HSE06@PBE gives MgCaAsI in Pmm2 a calculated min. direct gap of 2.110 eV. DFT-PBE gives ordered KCl₀.₅Br₀.₅ in R-3m ((0001) in-plane biaxial strain of +0.8%) an average volume per atom of 35.2 Å³/atom.